Calculated properties

Q: What does LAK ΔSCF on r2SCAN geometries give for an O atom (of a hydroxyl; neighbours Ga at 1.88 Å (which has 4 O), Zn at 2.27 Å (5 O); H at 0.983 Å; 0.98 Å from the defect) at interstitial H (charge -1; as a hydroxyl; nearest metals Zn at 2.2 Å, Ga at 2.4 Å, Ga at 2.6 Å, In at 2.7 Å and Ga at 3.1 Å) in amorphous InGaZnO4 (remark: a learned potential made the glass; the structure isn't a minimum in HSE06; metals trap two of the electrons, and in HSE06 such forms are almost never as stable as charge +1; includes a lasting rearrangement of the glass; without the cell's charged background, about 0.2 eV higher per unit of positive charge)?
A: The core-level O 1s binding-energy shift (relative to its element's mean in the defect-free film) is 1.32 eV.